First-principles data

quartz-type GeO2, H_i–H_i center, charge +1, spin 1/2, about C1 symmetry, nucleus: H with 1 O at 0.98 Å, part of the defect, 2.81 Å from the atom with the most spin | HSE06 (remark: this charge is never the stable one) | eigenvalue of A(¹H) closest to zero: 15.8 MHz | ¹H A-tensor principal component of second-largest magnitude: 23.1 MHz | largest-magnitude eigenvalue of A(¹H): 37.8 MHz
Hf1 O4 Zr1 (Pc), Sc_Hf–H_i center, polar orthorhombic phase, Hf and Zr in alternate (001) planes, charge +1, spin 1/2, about C1 symmetry, nucleus: H with 1 O at 0.98 Å, 1 Sc at 2.28 Å and 1 Zr at 2.49 Å, part of the defect, 3.14 Å from the atom with the most spin | HSE06 | eigenvalue of A(¹H) closest to zero: -1.74 MHz | ¹H A-tensor principal component of second-largest magnitude: -2.70 MHz | largest-magnitude eigenvalue of A(¹H): 3.70 MHz